According to mBEEF, Ga_{Al} in SrRhAl4Si2 [P4/mmm] (1 in 16) has an electronic DOS in a window of about ±0.4 eV centered on the Fermi energy of 0.221 states/eV per atom.
According to DFT (PBEsol), the (10-10) surface of MnIr3Al2 [P-3m1] (11.0 Å film) has an electronic DOS in a window of about ±0.2 eV centered on the Fermi energy of 0.568 states/eV per atom, a spin polarization near EF of 20.18 % and a maximum site-projected spin moment of 3.271 μ_B.
According to PET-MAD-S 1.6 (machine-learned potential), the (010) surface of Cs2Li3At5 [C2/m] (4.8 Å film) has a surface formation energy of 0.11 J/m².
According to MVS, a nanosheet of TlCuS [P4/nmm] (2 layers) has an electron affinity (EA) of 2.76 eV.